First-principles data

We ran harmonic transition-state theory on optB88-vdW//rev-vdW-DF2 on the reaction Hf(CH3O)(MeCp)2(CH3)(NH)* → Hf(CH3O)(MeCp)2(CH3)* + NH* on Hf/N-terminated HfN(100) (remark: the same calculation in rev-vdW-DF2 missed its lab check on barriers) and found that its log10 kf(200 °C) in s⁻¹ is -5.2, its log10 kf(300 °C) in s⁻¹ is -2.1, its log10 kf(400 °C) in s⁻¹ is 0.0 and its log10 kb (s⁻¹ per site, unit coverages) at 300 °C is -0.5.